crystal, case, functional, remark, result
low-cristobalite SiO₂(101) with 4.9 single silanol groups per square nanometre, "reaction O-H* + YCp3 → O-Y(C5H5)2* + CpH (first ligand exchange), 1.63 nm² supercell", r²SCAN+rVV10, not checked against measurements, "adsorption energy before reaction (negative if bound) -1.48 eV; reaction energy (from the separated reactants to the separated products) -0.70 eV; reaction energy (from the separated reactants to the separated products, at the best site found) -1.05 eV; reaction energy (from the separated reactants to the adsorbed products, before desorption) -1.44 eV; desorption energy of the gaseous product 0.74 eV"
amorphous Si₃N₄ surface terminated with 4.3 NH₂ and 4.3 NH per nm², "etch step (*N)2SiF2 + HF(g) → (*N)SiF3 + *NH (HF breaking the Si-N back bond, with a neighbouring group of the surface as the proton's relay; once the site has reacted with 1 HF; the site also has a dative bond to *NH), at the Si that starts bonded to F at 1.64, F at 1.68, N at 1.86, N at 1.96 and N at 1.97 Å, whose 1.86 Å bond breaks, 1.16 nm² cell", r²SCAN+rVV10, "not checked against measurements; one patch of a glass that a learned potential made; one site of one small amorphous model; the surface is metastable, as it has a lower form", "adsorption energy before reaction (negative if bound) -0.95 eV; reaction energy (from the separated reactants to the product, at the best site found) -4.16 eV"
Si(100)-(2×1):Br with one Br on each dimer atom, "etch step (*Si)2(*SiBr)SiBr + Br(g) → (*Si)2SiBr2 + *SiBr• (Br• breaking the Si-Si dimer bond), 1.18 nm² supercell", rev-vdW-DF2//r²SCAN+rVV10, not checked against measurements; without the halogen atom's spin-orbit coupling, adsorption energy before reaction (negative if bound) -0.46 eV
adsorbate-free Si₀.₅Ge₀.₅(001)-(2×1) with its in-plane lattice constrained to that of Si (−2.0%), "reaction SiH4(g) → SiH3* + H* (dissociative adsorption) at the two atoms of one dimer (bare Si and bare Si), 2.36 nm² supercell", HSE06-D3(BJ)//r²SCAN+rVV10, not checked against measurements; one random arrangement of the alloy, adsorption energy before reaction (negative if bound) -0.64 eV; reaction energy (from the separated reactants to the product) -2.23 eV
otherwise H-covered Ge(001)-2×1, "reaction AsH3(g) → AsH2* + H* (dissociative adsorption) at the two atoms of one dimer (bare Ge and bare Ge), 2.56 nm² cell", HSE06-D3(BJ)//r²SCAN+rVV10, not checked against measurements, adsorption energy before reaction (negative if bound) -0.90 eV; reaction energy (from the separated reactants to the product) -2.02 eV